C2H4N2Se2 (P2_1/c, no. 14), P = 2 GPa by r2SCAN+D3(BJ) -> hole effective mass (harmonic mean over directions) 1.737 m0
CrRu2Rh6 (C2/m, no. 12) by r2SCAN -> volume per atom 13.4 Å³ per atom
ordered W0.25Mo0.75N (C2/m, no. 12), ε_[001] = -2%, uniaxial by r2SCAN -> volume per atom 10.0 Å³ per atom
Ba2Cu2AsSbF2 (P4mm), -1.2% biaxial strain in the (001) plane by r2SCAN -> lattice parameter a 4.274 Å, unit-cell parameter c 9.421 Å, mass density 6.140 g/cc, average nearest-neighbor distance 2.554 Å, shortest F nearest-neighbour distance 2.618 Å, d_max from F to its first coordination shell 2.657 Å
HfSiO4 (F-43m, no. 216), ε_[110] = +1.2%, uniaxial by GW (G0W0 from PBE) -> calculated bandgap energy 7.04 eV; vs experimental value: unstrained HfSiO4 (amorphous): band gap 6.0 eV
MgMnCu2N (P4/mmm) by r2SCAN -> volume per atom 12.5 Å³ per atom
MgZnSn2Sb4 (I-4, no. 82) by HSE06 -> formation energy from the elements -0.16 eV atom⁻¹
La3In2Ga (P-3m1, no. 164), -0.8% (11-20) biaxial strain by r2SCAN -> density of electronic states g(E) within roughly 0.2 eV on either side of the Fermi level 0.454 states/eV per atom, E(ε) − E(0) 1.344 meV/atom, average in-plane stress (tensile positive) -0.909 GPa
Pt2Ni3TiAl6 (Amm2, no. 38), ε_[100] = +2.25%, uniaxial by SevenNet-0 (machine-learned potential) (remark: doubtful: it relaxed to a cell whose proportions differ from the given one's by over 8%) -> volume per atom 13.7 Å³ per atom
N (P6_3/mmc, no. 194), -2% (0001) biaxial strain by PET-OMat-S+D3(BJ) (machine-learned potential) -> volume per atom 21.3 Å³ per atom
Cu3HgTe4 (P-43m) by LDA -> calculated bandgap energy 0.00 eV
Hf8NiAg3 (P4/mmm, no. 123) by PET-OMat-S (machine-learned potential) -> lowest ω_opt(Γ) (< 0 if imaginary) 30.81 cm⁻¹
ordered Hg0.2Zn0.8Te (R3m, no. 160), ε_[0001] = +1%, uniaxial by SCAN -> calculated E_g (direct) 0.474 eV
BaSc2SnO6 (P4/mmm, no. 123) by PBEsol -> formation energy from the elements -2.43 eV atom⁻¹
Zn6TeS5 (P31m, no. 157) by PBE0 -> calculated E_g (direct) 3.590 eV
Ge2C (C222_1, no. 20) by M11-L -> density of electronic states g(E) within roughly 0.4 eV on either side of the Fermi level 0.057 states/eV per atom
Y4AsC2Se (P2/m, no. 10) by r2SCAN -> mean distance between the carbon site and the 6 closest atoms 2.563 Å
Zn3Hg5Se4Te4 (Cm, no. 8), 58% unlike-species pairs, Cm ordering by PBEsol -> volume per atom 29.1 Å³ per atom
TiV5Cr2 (I4/mmm, no. 139), in the unit cell of TiV5W2 by PBEsol -> magnetic moment per atom 0.00 μ_B/atom
HfTa4N4 (I4/m), on the lattice of HfZr4N4 by OFR2 -> density of electronic states g(E) within roughly 0.2 eV on either side of the Fermi level 0.527 states/eV per atom
C28H20N2O4 (C2/c, no. 15) by PET-OMat-S+D3(BJ) (machine-learned potential) -> lowest ω_opt(Γ) (< 0 if imaginary) 30.95 cm⁻¹
C14 Mo2Co3Si by PET-OMat-S (machine-learned potential) -> formation energy from the elements -0.33 eV atom⁻¹
Li2InAlSSe3 (P1, no. 1) by r2SCAN -> formation energy from the elements -1.21 eV atom⁻¹
Ga2Al3PAs4 (Imm2, no. 44), in the unit cell of In2Al3PAs4 by evGW0@PBEsol -> calculated E_g (direct) 1.634 eV